orthorhombic GaHg2AgSe2S2 (Fmm2) by HSE => formation energy -0.44 eV per atom
Y4ZrAl5 (P4/mmm) by HSE => formation energy -0.46 eV per atom
rhombohedral ScLaSe2 (R-3m) by PET-MAD-S 1.6 (machine-learned potential) => formation energy -2.01 eV per atom
orthorhombic TlLiSSe (I2_12_12_1) by BLYP => formation energy -0.73 eV per atom
trigonal Mo4Si2CN (P-3m1) by PET-OMat-S (machine-learned potential) => formation energy -0.17 eV per atom
trigonal ordered ZrS1.5Te0.5 (P3m1) by BEEF-vdW => formation energy -1.43 eV per atom
tetragonal AlIn2Zr3 (P4/mmm) by AM05 => formation energy -0.42 eV per atom
tetragonal Cu4NiRh2 (I4/mmm) by GGA-PBEsol => formation energy 0.31 eV per atom